Simulation summary

A titanium–zinc defect pair (Ti<sub>Al</sub>–Zn<sub>Al</sub>) in wurtzite AlN (P6<sub>3</sub>mc) (charge -1, spin 1/2, about Cs symmetry, nucleus: Al with 4 N at 1.86 to 1.89 Å, 3.01 Å from the atom with the most spin, mean of 2 alike) was studied in DD-PBE0 on HSE06 geometries, where its aluminum-27 nuclear quadrupole coupling eQV_zz/h equals -3.33 MHz and its spin density integrated over the atom's Voronoi cell equals 0.004 electrons.

Within HSE06, a magnesium–zirconium defect pair (Mg<sub>Al</sub>–Zr<sub>Al</sub>) in alpha-Al<sub>2</sub>O<sub>3</sub> (R-3c) (charge +1, spin 1/2, about C1 symmetry, nucleus: Al with 6 O at 1.85 to 1.95 Å, 3.28 Å from the atom with the most spin) (remark: the sign means little, as η is near 1) is found to have an aluminum-27 nuclear quadrupole coupling eQV_zz/h of 2.02 MHz and a η of 0.94.